DFT results

Task: estimate the r²SCAN ΔSCF on r²SCAN+rVV10 geometries result for a surface O atom (bonded to H and Zn, and to Hf of the adsorbate; donating an H bond to O; 0.5 Å above the adsorbate-free surface's top heavy atom; one of 2 alike) beside intact adsorbed HfCp(NMe2)3 on hydroxylated wurtzite ZnO(0001), with 5.6 bridging OH per nm² (coverage 0.92 per nm²) (remark: its lab check passed, but had no case like this; the slab has an unscreened polarization field; partly dissociated, with a bond stretched by over 18%; a bond of the surface opens).
Answer: final-state contribution to the O 1s core-level shift relative to the substrate peak 0.87 eV